With r²SCAN+rVV10, we obtain for the etch step NF3(g) → 2 F (each on 1 Ti) + NF (on 1 O), with the surface's Ti-O and Ti-O parted (NF3 breaking its N-F bond) on bare anatase TiO2(001) (1.28 nm² cell) (remark: the surface is metastable, as it has a lower form) a F-N distance at the transition state (a bond that the reaction breaks) of 1.63 Å and a lower bound on the transition state's imaginary frequency of 240 cm-1.